First-principles data

Li2BaSrSb2 (space group P-3m1)
functional: PBEsol
harmonic mean of the directional hole effective masses: 0.168 m_0
VRH shear modulus G: 26.39 GPa
aggregate Young's modulus Y (VRH): 63.00 GPa
elastic stiffness coefficient c11: 78.31 GPa
elastic stiffness coefficient c12: 13.68 GPa

Ac4N2SeO2 (space group C2/m)
functional: TM
harmonic mean of the directional hole effective masses: 0.775 m_0

Rb2TiBrCl5 (space group I4mm)
functional: MS1
remark: doubtful
harmonic mean of the directional hole effective masses: 1.488 m_0

CsRb2LaI6 (space group R3)
functional: r2SCAN
remark: doubtful
harmonic mean of the directional hole effective masses: 5.668 m_0